- HfSi [Pnma, no. 62], at the lattice parameters of TiSi: PBE average nearest-neighbor distance 2.475 angstrom, ⟨d⟩ from the Hf site to its 7 NNs 2.632 angstrom
- Hg4SSeTe2 [P3m1]: PET-OMat-S (machine-learned potential) (remark: without LO-TO splitting) top zone-centre optical mode 221 cm-1